DFT results

ilmenite-type CuVO3 (R-3) was studied in r2SCAN+U, where its elongation of the Wulff polyhedron equals 1, its equilibrium morphology flatness equals 1.49, its proportion of the equilibrium particle surface occupied by the dominant facet type equals 37 %, its average surface energy of the equilibrium crystal shape equals 0.58 J/m2, its 5 nm particle formation energy equals -1.748 eV/atom and its equilibrium crystal shape (ECS) sphericity Ψ equals 0.914. Ti2NbSi2 (P4/mbm) was studied in r2SCAN+rVV10, where its elongation of the Wulff polyhedron equals 1, its equilibrium morphology flatness equals 1.06, its proportion of the equilibrium particle surface occupied by the dominant facet type equals 49 %, its average surface energy of the equilibrium crystal shape equals 2.565 J/m2, its 5 nm particle formation energy equals -0.507 eV/atom and its equilibrium crystal shape (ECS) sphericity Ψ equals 0.96. Within r2SCAN, HfNbGaC (P-3m1) is found to have an elongation of the Wulff polyhedron of 1.21, an equilibrium morphology flatness of 1, a proportion of the equilibrium particle surface occupied by the dominant facet type of 42 %, an average surface energy of the equilibrium crystal shape of 2.18 J/m2, a 5 nm particle formation energy of -0.453 eV/atom and an equilibrium crystal shape (ECS) sphericity Ψ of 0.94. Nb2W5 (R-3m) was studied in r2SCAN, where its elongation of the Wulff polyhedron equals 1.01, its equilibrium morphology flatness equals 1, its proportion of the equilibrium particle surface occupied by the dominant facet type equals 35.7 %, its average surface energy of the equilibrium crystal shape equals 3.33 J/m2, its 5 nm particle formation energy equals 0.374 eV/atom and its equilibrium crystal shape (ECS) sphericity Ψ equals 0.95. Within r2SCAN, Ca2Hf7O16 (R-3) is found to have an elongation of the Wulff polyhedron of 1.19, an equilibrium morphology flatness of 1, a proportion of the equilibrium particle surface occupied by the dominant facet type of 80 %, an average surface energy of the equilibrium crystal shape of 1.13 J/m2, a 5 nm particle formation energy of -3.618 eV/atom and an equilibrium crystal shape (ECS) sphericity Ψ of 0.85. Na2Pb3I8 (C2/m) was studied in r2SCAN+rVV10 (remark: with most of the surface rearranged), where its elongation of the Wulff polyhedron equals 1.022, its proportion of the equilibrium particle surface occupied by the dominant facet type equals 55 %, its average surface energy of the equilibrium crystal shape equals 0.14 J/m2, its 5 nm particle formation energy equals -0.875 eV/atom and its equilibrium crystal shape (ECS) sphericity Ψ equals 0.77. Within r2SCAN, LuAsTe (Pnma) is found to have an elongation of the Wulff polyhedron of 1, an equilibrium morphology flatness of 3.036, a proportion of the equilibrium particle surface occupied by the dominant facet type of 58 %, an average surface energy of the equilibrium crystal shape of 0.32 J/m2, a 5 nm particle formation energy of -1.101 eV/atom and an equilibrium crystal shape (ECS) sphericity Ψ of 0.72. La3Ni2O7 (Cmcm) was studied in r2SCAN, where its elongation of the Wulff polyhedron equals 1.04, its equilibrium morphology flatness equals 1.191, its proportion of the equilibrium particle surface occupied by the dominant facet type equals 32 %, its average surface energy of the equilibrium crystal shape equals 1.19 J/m2, its 5 nm particle formation energy equals -2.658 eV/atom and its equilibrium crystal shape (ECS) sphericity Ψ equals 0.95. Within r2SCAN, Sc3Hf4N8 (C2/m) is found to have an elongation of the Wulff polyhedron of 1.04, an equilibrium morphology flatness of 1.01, an average surface energy of the equilibrium crystal shape of 1.39 J/m2, a 5 nm particle formation energy of -1.803 eV/atom and an equilibrium crystal shape (ECS) sphericity Ψ of 0.81. Within r2SCAN, Sc2Mo (P4/nmm) is found to have an elongation of the Wulff polyhedron of 1, an equilibrium morphology flatness of 1.5, a proportion of the equilibrium particle surface occupied by the dominant facet type of 35 %, an average surface energy of the equilibrium crystal shape of 1.38 J/m2, a 5 nm particle formation energy of 0.288 eV/atom and an equilibrium crystal shape (ECS) sphericity Ψ of 0.91. Within r2SCAN+rVV10, ordered TbTe0.25Se0.75 (P6_3/mmc) is found to have an elongation of the Wulff polyhedron of 1.07, an equilibrium morphology flatness of 1, an average surface energy of the equilibrium crystal shape of 0.99 J/m2, a 5 nm particle formation energy of -1.780 eV/atom and an equilibrium crystal shape (ECS) sphericity Ψ of 0.94. MgTiNi2Sb2 (I-42d) was studied in r2SCAN+rVV10, where its elongation of the Wulff polyhedron equals 1, its equilibrium morphology flatness equals 1, its average surface energy of the equilibrium crystal shape equals 1.71 J/m2 and its 5 nm particle formation energy equals -0.386 eV/atom. Mn5Rh6Ga (Cmmm) was studied in r2SCAN, where its elongation of the Wulff polyhedron equals 1.01, its equilibrium morphology flatness equals 1, its average surface energy of the equilibrium crystal shape equals 2.016 J/m2, its 5 nm particle formation energy equals -0.286 eV/atom and its equilibrium crystal shape (ECS) sphericity Ψ equals 0.94. Within r2SCAN+rVV10, CsMgTl11 (C2/m) is found to have an elongation of the Wulff polyhedron of 1.03, an equilibrium morphology flatness of 1.068, a proportion of the equilibrium particle surface occupied by the dominant facet type of 14 %, an average surface energy of the equilibrium crystal shape of 0.47 J/m2, a 5 nm particle formation energy of 0.074 eV/atom and an equilibrium crystal shape (ECS) sphericity Ψ of 0.96. Within r2SCAN, Hf3NiC (Cmcm) is found to have an elongation of the Wulff polyhedron of 1.01, an equilibrium morphology flatness of 1.125, a proportion of the equilibrium particle surface occupied by the dominant facet type of 33 %, an average surface energy of the equilibrium crystal shape of 2.20 J/m2, a 5 nm particle formation energy of -0.370 eV/atom and an equilibrium crystal shape (ECS) sphericity Ψ of 0.93. YZrSb (I4/mmm) was studied in r2SCAN+rVV10, where its elongation of the Wulff polyhedron equals 1, its equilibrium morphology flatness equals 1.23, its proportion of the equilibrium particle surface occupied by the dominant facet type equals 34 %, its average surface energy of the equilibrium crystal shape equals 1.32 J/m2, its 5 nm particle formation energy equals -0.692 eV/atom and its equilibrium crystal shape (ECS) sphericity Ψ equals 0.93. Within r2SCAN, cesium tetraperoxotantalate(V) (I-42m) is found to have an elongation of the Wulff polyhedron of 1, an equilibrium morphology flatness of 1.03, a proportion of the equilibrium particle surface occupied by the dominant facet type of 55 %, an average surface energy of the equilibrium crystal shape of 0.29 J/m2, a 5 nm particle formation energy of -1.529 eV/atom and an equilibrium crystal shape (ECS) sphericity Ψ of 0.94. C15 LaIr2 was studied in r2SCAN, where its elongation of the Wulff polyhedron equals 1, its equilibrium morphology flatness equals 1, its average surface energy of the equilibrium crystal shape equals 1.739 J/m2, its 5 nm particle formation energy equals -0.529 eV/atom and its equilibrium crystal shape (ECS) sphericity Ψ equals 0.98. Within r2SCAN, Ba5Si8O21 (C2/c) (remark: with most of the surface rearranged) is found to have an elongation of the Wulff polyhedron of 1, an equilibrium morphology flatness of 1.246, a proportion of the equilibrium particle surface occupied by the dominant facet type of 30 %, an average surface energy of the equilibrium crystal shape of 0.96 J/m2, a 5 nm particle formation energy of -3.065 eV/atom and an equilibrium crystal shape (ECS) sphericity Ψ of 0.89. Y3AlC3 (Pmma) was studied in r2SCAN+D4, where its elongation of the Wulff polyhedron equals 1.22, its equilibrium morphology flatness equals 1.18, its proportion of the equilibrium particle surface occupied by the dominant facet type equals 33 %, its average surface energy of the equilibrium crystal shape equals 1.36 J/m2, its 5 nm particle formation energy equals -0.321 eV/atom and its equilibrium crystal shape (ECS) sphericity Ψ equals 0.90. Within r2SCAN+rVV10, Hg4BeSe5 (I-4) is found to have an elongation of the Wulff polyhedron of 1.157, an equilibrium morphology flatness of 1, a proportion of the equilibrium particle surface occupied by the dominant facet type of 56 %, an average surface energy of the equilibrium crystal shape of 0.35 J/m2, a 5 nm particle formation energy of -0.283 eV/atom and an equilibrium crystal shape (ECS) sphericity Ψ of 0.92. ordered ZnSe0.2S0.8 (I-4m2) was studied in r2SCAN+rVV10, where its elongation of the Wulff polyhedron equals 1, its equilibrium morphology flatness equals 1.01, its proportion of the equilibrium particle surface occupied by the dominant facet type equals 66 %, its average surface energy of the equilibrium crystal shape equals 0.65 J/m2, its 5 nm particle formation energy equals -0.831 eV/atom and its equilibrium crystal shape (ECS) sphericity Ψ equals 0.91. Ag4P2S7 (C2/c) was studied in r2SCAN+rVV10, where its elongation of the Wulff polyhedron equals 1.03, its equilibrium morphology flatness equals 1.283, its proportion of the equilibrium particle surface occupied by the dominant facet type equals 30 %, its average surface energy of the equilibrium crystal shape equals 0.38 J/m2, its 5 nm particle formation energy equals -0.187 eV/atom and its equilibrium crystal shape (ECS) sphericity Ψ equals 0.90. Within r2SCAN, Ba3Cr2O8 (R-3m) is found to have an elongation of the Wulff polyhedron of 1, an equilibrium morphology flatness of 1.15, a proportion of the equilibrium particle surface occupied by the dominant facet type of 35 %, an average surface energy of the equilibrium crystal shape of 0.59 J/m2, a 5 nm particle formation energy of -2.653 eV/atom and an equilibrium crystal shape (ECS) sphericity Ψ of 0.95. Ti3Co4Ga (R-3m) was studied in r2SCAN, where its elongation of the Wulff polyhedron equals 1, its equilibrium morphology flatness equals 1.02, its average surface energy of the equilibrium crystal shape equals 2.464 J/m2, its 5 nm particle formation energy equals -0.214 eV/atom and its equilibrium crystal shape (ECS) sphericity Ψ equals 0.95. SrLaGa3 (Cmcm) was studied in r2SCAN+rVV10, where its elongation of the Wulff polyhedron equals 1.01, its equilibrium morphology flatness equals 2.18, its proportion of the equilibrium particle surface occupied by the dominant facet type equals 48 %, its average surface energy of the equilibrium crystal shape equals 0.746 J/m2, its 5 nm particle formation energy equals -0.503 eV/atom and its equilibrium crystal shape (ECS) sphericity Ψ equals 0.82. Within r2SCAN, Ti4RuAg (P4/mmm) is found to have an elongation of the Wulff polyhedron of 1, an equilibrium morphology flatness of 1.44, a proportion of the equilibrium particle surface occupied by the dominant facet type of 29.9 %, an average surface energy of the equilibrium crystal shape of 1.97 J/m2, a 5 nm particle formation energy of -0.035 eV/atom and an equilibrium crystal shape (ECS) sphericity Ψ of 0.92. Within r2SCAN, Ti6AuGa (Pm-3) is found to have an elongation of the Wulff polyhedron of 1, an equilibrium morphology flatness of 1, an average surface energy of the equilibrium crystal shape of 2.04 J/m2, a 5 nm particle formation energy of -0.112 eV/atom and an equilibrium crystal shape (ECS) sphericity Ψ of 0.98. Within r2SCAN, lanthanum cobaltate (Pnma) is found to have an elongation of the Wulff polyhedron of 1.01, an equilibrium morphology flatness of 1.03, an average surface energy of the equilibrium crystal shape of 1.52 J/m2, a 5 nm particle formation energy of -2.408 eV/atom and an equilibrium crystal shape (ECS) sphericity Ψ of 0.93. Within r2SCAN, FePt5 (Cmmm) is found to have an elongation of the Wulff polyhedron of 1.01, an equilibrium morphology flatness of 1.09, an average surface energy of the equilibrium crystal shape of 1.836 J/m2, a 5 nm particle formation energy of 0.001 eV/atom and an equilibrium crystal shape (ECS) sphericity Ψ of 0.92. Within r2SCAN+rVV10, SrB2S4 (R-3) is found to have an elongation of the Wulff polyhedron of 1, an equilibrium morphology flatness of 1.99, a proportion of the equilibrium particle surface occupied by the dominant facet type of 63 %, an average surface energy of the equilibrium crystal shape of 0.382 J/m2, a 5 nm particle formation energy of -1.011 eV/atom and an equilibrium crystal shape (ECS) sphericity Ψ of 0.83. Within r2SCAN+rVV10, HgGeTe (P3m1) is found to have an elongation of the Wulff polyhedron of 1, an equilibrium morphology flatness of 1.07, an average surface energy of the equilibrium crystal shape of 0.383 J/m2, a 5 nm particle formation energy of 0.103 eV/atom and an equilibrium crystal shape (ECS) sphericity Ψ of 0.97.